DFT results

| crystal | case | method | remark | result |
|---|---|---|---|---|
| peroxide defect formed by hole self-trapping (charge state +2) in amorphous In-Ga-Zn-O (In:Ga:Zn = 2:3:1) | on atoms within a few Å of an O site at the top of the valence band, originally bonded to Zn at 1.92 Å, Zn at 1.94 Å, In at 2.02 Å, Fermi level at the conduction band minimum, against the perfect film | r2SCAN meta-GGA | a learned potential made the glass; not checked against measurements, and a related check on crystals missed; one site in one model; the holes would rather be in the valence band | E_f (q = +2) 3.50 eV |
| OH adsorbed on Si-terminated tetragonal MoSi2(112) precovered with 14.5 O per nm² | 1.24 nm² cell | r2SCAN+rVV10//rev-vdW-DF2 | the same calculation in rev-vdW-DF2 missed its lab check on clean surfaces; the surface itself rearranges; the layer rearranges into a lower form than its reference; the layer has a lower arrangement that the search missed; may include a further rebuilding of the surface | E_form using H2O gas and H2 gas as references -1.11 eV; change in adsorption energy relative to the clean surface (positive = weaker binding) 0.36 eV |
| amorphous indium gallium zinc oxide with an atomic ratio of In:Ga:Zn = 10:1:1 | In atom (with a share of the trapped electrons; neighbours O at 2.10, 2.11, 2.16 and 2.29 Å; nearest metal In at 3.20 Å; 2.28 Å from the defect) at an O vacancy (charge 0; the missing O was bonded to 3 In; nearest metals In at 1.8 Å, In at 2.3 Å, In at 2.3 Å, In at 3.1 Å and In at 3.6 Å) | LAK ΔSCF on r2SCAN geometries | not checked against measurements; a learned potential made the glass; it may ionize in a larger cell | ΔBE(In 3d) relative to the In mean in the defect-free film -0.30 eV |
| amorphous HfO2 with 6.7×10¹⁴ OH/cm² | reaction O-H* + AlMe2(OiPr) → O-AlMe(OiPr)* + CH4 (first ligand exchange), 1.19 nm² cell | transition-state theory on HSE06-D3(BJ)//r2SCAN+rVV10 | r2SCAN+rVV10 missed its lab check on barriers; one patch of a glass that a learned potential made | log10[k(100 °C)/s⁻¹], starting from the adsorbed state 0.5; log10[k(200 °C)/s⁻¹], starting from the adsorbed state 2.9; log10[k(300 °C)/s⁻¹], starting from the adsorbed state 4.4; log10[k(400 °C)/s⁻¹], starting from the adsorbed state 5.5 |
| Sc,Nb-codoped polar orthorhombic ZrO2 (Pca2₁) with 3.12% Sc and 3.12% Nb on the cation sites | stress-free, one quasi-random Zr30ScNbO64 cell, lowest unconstrained path found for polarization reversal in 32 formula units | r2SCAN+rVV10 | not checked against measurements | polarisation switching barrier 37.4 meV per formula unit |
| amorphous SiOₓ with x = 1.75 (modelled as Si40O70) | one H2O molecule, at one cell's lowest site, centred 2.5 Å from the nearest atom of the undisturbed glass, closest contact H to O 1.88 Å, at rest | r2SCAN+rVV10 | the glass is a bond-switching model | guest harm. vib. freq. (7th highest, glass fixed) 240 cm^-1; guest harm. vib. freq. (8th highest, glass fixed) 170 cm^-1; guest harm. vib. freq. (9th highest, glass fixed) 100 cm^-1 |
| second transition state in the aqueous oxidation of the Si-Ge bond of Si(GeH3)(OH)2-GeH3 (a cluster model of SiGe) by H2O2 | 3 further explicit waters, etchant at 1 mol/L, multistep oxidation; at this point: Ge-O forms, Si-Ge breaks, O-O breaks and 2 H transfers | ωB97M-V/SMD//B3LYP-D4 | - | Si-Ge Wiberg bond order (bond to the leaving group) 0.67; partial charge on the central Si from IAO population analysis 1.32 e; q_IAO(leaving Ge) 0.12 e |
| breaking of the Si-Ge bond in a cluster model of SiGe, SiH(GeH3)(OH)-GeH3, on reaction with OH⁻ in the aqueous phase | 3 further explicit waters, etchant at 1 mol/L, associative path | r2SCAN-D4/SMD//B3LYP-D4 | this method missed its lab check | ΔG(separated reactants → product complex) at 25 °C -88.5 kJ mol⁻¹ |